At the DFT-r2SCAN level, triclinic ZnB6N6 (P-1, #2) shows an atomic volume of 12.5 Å³/atom.
According to DFT-r2SCAN, orthorhombic Ni8Si16H (Imm2, #44) (nonmagnetic calculation) has a formation energy per atom of -0.26 eV per atom.